According to r2SCAN, a SrTm₂O₄(100) slab (Pnma) (terminated by a half-occupied layer of Sr, with O, O, Tm₂O, O, O, Tm₂O, O, O, 2 Sr and O beneath) has an outward shift δz of outer Sr atoms with respect to mid-slab of -0.22 angstrom.
According to r2SCAN+rVV10, a Sn₃Te₂S(001) slab (Immm) (terminated by a half-occupied layer of SnS, with Sn beneath) has an outward shift δz of outer Sn atoms with respect to mid-slab of -0.25 angstrom and an outward shift δz of outer S atoms with respect to mid-slab of -0.26 angstrom.
At the r2SCAN+rVV10 level, a Rb₂AgCl₃(100) slab (Pnma) (Rb-terminated, with Cl (out of AgCl), Rb, Cl, Ag (out of AgCl) and Cl beneath) shows an outward shift δz of outer Rb atoms with respect to mid-slab of -0.24 angstrom.
At the r2SCAN level, the (11-20) surface of SrAlSiH (P3m1) (ending in SrAlSiH over SrAlSiH) shows an outward shift δz of outer Sr atoms with respect to mid-slab of 0.11 angstrom, an outward shift δz of outer Al atoms with respect to mid-slab of -0.05 angstrom, an outward shift δz of outer Si atoms with respect to mid-slab of 0.12 angstrom and an outward shift δz of outer H atoms with respect to mid-slab of 1.14 angstrom.